Crystal	Space group	Functional	Mean distance from the Mg site to its 5 nearest neighbours [Å]
Mg2MoO4	C2/c	r2SCAN	2.130